Calculated properties

[DD-r2SCAN] m-HfO2, (Mg_Hf + C_O) complex, ground-state structure at each charge state q (remark: the supercell may bias an open shell's anisotropy; not checked against measurements): dΔE_f/dε for (001) in-plane biaxial strain (positive in tension), q = +1, εF = 0 at the VBM = 20 meV/%, linear coefficient of E_f(ε) for uniaxial stress in the [100] direction, ε > 0 in tension, charge state +1, εF at the VBM = -51 meV/%